compound	space group	system	method	remark	result
clean Ge(100)-p(2×2) surface with asymmetric dimers	-	surface Ge atom (bonded to 3 Ge, and to C of the adsorbate; 0.4 Å below the adsorbate-free surface's top heavy atom) beside intact adsorbed dicobalt hexacarbonyl tert-butylacetylene, 0.78 nm⁻² coverage	r2SCAN on r2SCAN+rVV10 geometries	partly dissociated, with a bond stretched by over 18%	ground-state Bader charge of Ge 0.33 e; atoms-in-molecules (AIM) charge on Ge with the core vacancy present and its charge counted 0.00 e
zinc-blende SiGe	-	$\mathrm{P_{Ge}}$-$\mathrm{Sb_{Si}}$ complex, an ordered alloy, charge 0, atom: Ge with 3 Si at 2.37 to 2.39 Å and 1 Sb at 2.62 Å, 2.6 Å from the defect	r²SCAN	-	ground-state Bader charge of Ge -0.33 e; shift in the QTAIM atomic charge of Ge from its value in the defect-free crystal 0.02 e
cubic Y$_2$O$_3$	Ia-3	$\mathrm{Ge_{Y}}$-$\mathrm{N_{O}}$ complex, charge 0, on the Y site with 6 O at 2.25 to 2.33 Å, atom: Ge with 1 N at 1.83 Å and 3 O at 1.86 to 1.88 Å, part of the defect	r²SCAN	-	ground-state Bader charge of Ge 2.22 e
interstitial Ge in amorphous WSi$_2$	-	initial guess: largest voids, structure relaxed, mean across sites	r²SCAN	a learned potential made the glass	Bader charge of Ge at rest -0.16 e; atoms-in-molecules (AIM) volume of Ge at its stable site 16.0 Å³; atomic magnetic moment of Ge at a local energy minimum 0 μB; d$_{NN}$ of Ge at its relaxed site 2.47 Å